Task: estimate the r2SCAN result for Na2TaWO6 (space group R32).
Answer: average volume per atom 12 Å^3/atom

Task: estimate the PBEsol result for Sn2GeTa4O13 (space group P1).
Answer: average volume per atom 15 Å^3/atom